DFT results

| Crystal | Symmetry | System | Method | Remark | Isotropic part of the ²⁹Si hyperfine tensor [MHz] | b(²⁹Si) (A∥ = a + 2b) [MHz] |
|---|---|---|---|---|---|---|
| 4H-SiC | P63mc | B on C's site next to Ge on Si's site, 4H polytype, charge +1, spin 1, on the hexagonal site of Si and the quasi-cubic site of C, about C1 symmetry, nucleus: Si with 3 C at 1.87 to 1.89 Å and 1 B at 1.99 Å, 1.99 Å from the atom with the most spin | PBEsol on HSE06 geometries | the ground state is unsure; the isotropic part lacks core polarization | -2.41 | -6.62 |